Simulation summary

CuHgInTe3 (space group Cm) / r2SCAN / ε_∞ (r2SCAN) 12.95